DFT results

1. Li4SrSb2 (space group R-3m): DFT (PBEsol) ρ 3.777 g cm⁻³, ⟨d_NN⟩ 2.841 Å, lattice parameter a 4.676 Å, c lattice constant 25.00 Å, average of the 7 shortest interatomic distances from the Sb site 2.847 Å
2. InTaO4 (space group I41md): r2SCAN meta-GGA ρ 8.088 g cm⁻³, ⟨d_NN⟩ 1.986 Å, lattice parameter a 6.779 Å, c lattice constant 6.429 Å, average of the 6 shortest interatomic distances from the In site 2.156 Å